crystal  symmetry  system  method  remark  result
ε-Fe5Al8  -  cobalt dopant on an iron site (Co_{Fe}) (12-fold site), 1 in every 10 substituted  r²SCAN  -  density of states within about 0.4 eV of the Fermi level 0.402 states/eV per atom; spin polarisation near the Fermi level -37.56 %; net spin moment of the cell 15.78 μB; largest spin moment on one atom 2.232 μB
PdAu6In  Fmmm, no. 69  -  LDA  -  density of states within about 0.4 eV of the Fermi level 0.330 states/eV per atom
ScZr4TiSi4  P4/m, no. 83  nickel dopant on a silicon site (Ni_{Si}), 1 in every 16 substituted  PBEsol  -  density of states within about 0.4 eV of the Fermi level 0.860 states/eV per atom
MnAsSe4  -  free-standing 2D crystal  r²SCAN  -  density of states within about 0.4 eV of the Fermi level 0.281 states/eV per atom; spin polarisation near the Fermi level 5.17 %; largest spin moment on one atom 3.122 μB
RuIr2Co  I-4m2, no. 119  manganese dopant on an iridium site (Mn_{Ir}) (site 1 of 2), 1 in every 16 substituted  mBEEF  -  density of states within about 0.4 eV of the Fermi level 0.966 states/eV per atom; spin polarisation near the Fermi level 2.78 %; largest spin moment on one atom 3.092 μB
CaYNi2As2  P-3m1, no. 164  antimony dopant on an arsenic site (Sb_{As}), doped with 5.56% antimony  PBEsol  -  density of states within about 0.4 eV of the Fermi level 0.566 states/eV per atom
Mg14InGa  P4/mmm  Li substituting for Ga, 1 in 4  optB88-vdW  doubtful  density of states within about 0.4 eV of the Fermi level 0.372 states/eV per atom
ScSe  P63/mmc  -  PBEsol  -  density of states within about 0.4 eV of the Fermi level 0.680 states/eV per atom
Hf2Nb2C3  P-1  neutral Hf interstitial, 35-atom cell  r²SCAN  -  density of states within about 0.4 eV of the Fermi level 0.324 states/eV per atom
Ca2Ga2Al5  P4/mmm, no. 123  neutral gallium-on-aluminum antisite (Ga_{Al}) (10-fold site), 36 atoms per supercell  HSE12s  -  density of states within about 0.4 eV of the Fermi level 0.278 states/eV per atom
SnSeTe  Pnma, no. 62  -  r²SCAN  -  density of states within about 0.4 eV of the Fermi level 0.188 states/eV per atom
Nb4Ru5Ir  P-1, no. 2  -  r2SCAN+rVV10  -  density of states within about 0.4 eV of the Fermi level 0.636 states/eV per atom
Rh  Fm-3m  Al substituting for Rh, 1 in 27  HSEsol  -  density of states within about 0.4 eV of the Fermi level 0.857 states/eV per atom
CoAgCu4  P4mm  neutral Ag-on-Co antisite, 54-atom cell  r2SCAN+rVV10  -  density of states within about 0.4 eV of the Fermi level 0.400 states/eV per atom; spin polarisation near the Fermi level -27.90 %; net spin moment of the cell 14.17 μB; largest spin moment on one atom 1.911 μB
ScAgZn2  Fm-3m, no. 225  lanthanum dopant on a scandium site (La_{Sc}), 1 in every 8 substituted  HSE06  -  density of states within about 0.4 eV of the Fermi level 0.328 states/eV per atom
TiNb3S6  P6_322, no. 182  phosphorus dopant on a sulfur site (P_{S}), 1 in every 24 substituted  PBEsol  -  density of states within about 0.4 eV of the Fermi level 0.331 states/eV per atom; spin polarisation near the Fermi level 54.93 %; net spin moment of the cell 3.06 μB; largest spin moment on one atom 0.717 μB